Simulation summary

formula; symmetry; case; functional; density of states within about 0.4 eV of the Fermi level [states/eV per atom]; spin polarisation near the Fermi level [%]; net spin moment of the cell [μB]; largest spin moment on one atom [μB]
KLi6IrO6; R-3m, No. 166; neutral Ir antisite on the Li site (IrLi), supercell of 28 atoms; LDA; 0.350; -16.96; 1.625; 0.640